We ran RS-DDH on cubic H6 K1 Rh1 Sr1 (F-43m) (under biaxial strain of +3% in the (110) plane, other dimensions fixed) and found that its computed minimum direct band gap is 5.603 eV. When orthorhombic tridymite (SiO2) (C2221) (-2% biaxial strain parallel to (100)) is calculated with DFT-r2SCAN, the elastic strain energy is 3.543 meV per atom and the average in-plane stress (tensile positive) is -1.987 GPa. When monoclinic O6 Sr1 W2 (C2/m) (-0.5% biaxial strain parallel to (001)) is calculated with DFT-PBEsol, the lowest optical phonon frequency at Γ (imaginary shown as negative) is 110.3 1/cm. We ran PET-OMat-S (machine-learned potential) on La2Ag3AuSi4 (C222) and found that its E_form is -0.54 eV/atom. We ran vdW-DF-C09 on trigonal In7 Zn2 (P-31m) and found that its E_form is 0.09 eV/atom. When tetragonal Cu2 In1 Sc3 (P4/mmm) is calculated with DFT-r2SCAN, the mean atomic volume is 18.7 Å^3/atom. We ran DFT-r2SCAN on hexagonal Co5 Mg1 (P-62m) (at the lattice parameters of MgRh5) and found that its electronic density of states near the Fermi level (within about 0.2 eV) is 0.889 states/eV per atom and its spin polarization around the Fermi energy is -68.32 %. We ran SevenNet-l3i5 (machine-learned potential) on rhombohedral Cd3 S1 Se3 Sn1 (R3m) (1 GPa) and found that its lowest optical phonon frequency at Γ (imaginary shown as negative) is 40.11 1/cm. In experiments on unstrained CdS (P63mc), the band gap is 2.42 eV (bulk). We ran HLE16 on wurtzite CdS (P63mc) (uniaxial [0001] strain of +1%) and found that its computed minimum direct band gap is 2.602 eV. We ran DFT-HSE06 on monoclinic Li2 Na2 S3 Se1 Zn2 (Cm) and found that its mean atomic volume is 19.1 Å^3/atom. We ran DFT-r2SCAN on hexagonal As1 C2 In1 Ti4 (P-6m2) and found that its computed E_gap is 0.00 eV. When CsF2 (I4/mmm) (+3.6% shear strain between [110] and [001]) is calculated with DFT-r2SCAN, the mean NN distance is 2.233 angstrom, the minimum distance from Cs to its nearest neighbors is 2.633 angstrom and the longest Cs bond length in the first coordination shell is 2.633 angstrom. We ran evGW0@PBEsol on rhombohedral Mg1 S3 Se2 Zn4 (R3m) (uniaxial [1-100] strain of +3.6%) and found that its computed minimum direct band gap is 2.754 eV. When Fe6Co4NiPd (C2/m) is calculated with PBEsol+DMFT, the highest long-lived on-site d-electron moment in the paramagnetic (PM) phase is 2.314 μ_B and the largest instantaneous d-electron local moment is 2.620 μ_B. We ran optPBE-vdW on CoPtAl2 (Pmc21) and found that its mean atomic volume is 14.1 Å^3/atom. We ran DFT (LDA) on Ti4Mo3Pt (Pmmm) and found that its electronic density of states near the Fermi level (within about 0.2 eV) is 1.060 states/eV per atom.